Calculated properties

compound & case & method & remark & quadrupole coupling C_Q of ¹⁷O [MHz] & field-gradient asymmetry η \\
\hline
a-InGaZnO4 (low density, 5.53 g/cc) & O atom (bonded to 1 In, 1 Ga and 1 Zn; 3.48 Å from the defect) at an O vacancy (charge +2; the missing O was bonded to 2 In and 1 Zn; nearest metals Zn at 2.8 Å, In at 2.9 Å, Zn at 3.2 Å, In at 3.3 Å and Ga at 3.6 Å) & DFT-r2SCAN & such values missed their lab check; a learned potential made the glass & 5.04 & 0.53 \\